DFT results

Crystal; Symmetry; Case; Method; Frequency below which heat is carried (50%) [cm-1]; Frequency below which heat is carried (90%) [cm-1]
CoGeO3; C2/c; at 300 K; r2SCAN+U; 65; 179
BaYAgO3; P21/m; at 600 K; r2SCAN; 39; 191